Computed values

## TiB/InGaP2(001)
DFT (r2SCAN) results
interface energy: 0.72 J/m²